Computed values

Within HSE06 hybrid DFT, VSb2 (space group I4/mcm) (-2% biaxial strain in the (110) plane) is found to have a density of states within about 0.2 eV of the Fermi level of 0.431 states/eV per atom, an energy relative to the unstrained cell of 13.74 meV/atom and a mean in-plane stress, positive in tension of -5.902 GPa. MgTi5 (space group P-6m2) was studied in HSE03, where its density of states within about 0.2 eV of the Fermi level equals 0.614 states/eV per atom.